formula & symmetry & case & method & remark & result & lab value \\
\hline
K$_{2}$HgO$_{2}$ & No. 139 & -0.5% [110] uniaxial strain & HSE06@PBE & - & calculated smallest direct gap 3.790 eV & - \\
Cu$_{2}$GaAlS$_{4}$ & No. 82 & +2.25% biaxial strain in (001), no Poisson relaxation & DFT-PBE & doubtful & longest distance from S to its first shell of neighbours 2.369 Å & - \\
AuCdSn$_{2}$ & No. 164 & biaxially strained by -3% in the (10$\bar{1}$0) plane & DFT-PBEsol & - & density of states within about 0.2 eV of the Fermi level 0.348 states/eV per atom; energy relative to the unstrained cell 10.36 meV/atom; mean in-plane stress, positive in tension -2.324 GPa & - \\
HfSnS$_{4}$ & No. 65 & biaxially strained by +2% in the (001) plane & DFT-PBE & doubtful & density of states within about 0.2 eV of the Fermi level 0.060 states/eV per atom & - \\
Li$_{2}$PbIn & No. 225 & - & PBEsol+D3(BJ) & - & volume 18.7 Å³ per atom & - \\
Ru2NiAl3 & Pmmm & +2.25% uniaxial strain along [100], other dimensions held & DFT-PBE & - & density of states within about 0.4 eV of the Fermi level 0.374 states/eV per atom; energy relative to the unstrained cell 6.224 meV/atom; uniaxial stress, positive in tension 6.533 GPa & - \\
Gd$_{2}$AuSn$_{4}$ & No. 115 & - & DFT-PBEsol & - & volume 25.5 Å³ per atom & - \\
MgHgZnTe$_{3}$ & No. 156 & P3m1 ordering, 50% unlike pairs & AM05 & doubtful: it includes the strain energy of another functional's geometry & energy relative to the P3m1 order with 33% unlike pairs 0.367 meV/atom & - \\
PdNi$_{3}$Si$_{2}$ & No. 164 & external pressure of 6 GPa & DFT-PBE & - & volume 11.6 Å³ per atom & - \\
SnSi$_{4}$CGe$_{4}$ & No. 160 & - & PET-OMat-S (machine-learned potential) & - & lowest optical phonon at the zone centre (negative if imaginary) 40.41 cm⁻¹ & - \\
Hg$_{2}$SeTe & No. 156 & - & DFT-r2SCAN & - & lowest optical phonon at the zone centre (negative if imaginary) 16.38 cm⁻¹ & - \\
manganese monogermanide (MnGe) & No. 198 & - & DFT-PBE & - & net moment 1.00 μB per atom & saturation moment per atom = 0.95 μB (B20, in a saturating field, 5 K, approximate; field-induced technical saturation above about 13 T, helimagnet, magnetization curves) \\
Cu$_{3}$In$_{2}$AlO$_{6}$ & No. 12 & - & AM05 & doubtful & hole mass (harmonic mean over directions) 3.734 m_e & - \\
SnGeSeTe & No. 160 & biaxially strained by -0.5% in the (11$\bar{2}$0) plane & DFT-PBE & - & volume 27.9 Å³ per atom & - \\
GeZr$_{2}$O$_{6}$ & No. 71 & - & DFT-PBE & doubtful & hole mass (harmonic mean over directions) 1.088 m_e & - \\
Co$_{3}$NiGeSi$_{3}$ & No. 146 & - & MACE-MPA-0 (machine-learned potential) & - & energy of formation -0.47 eV per atom & - \\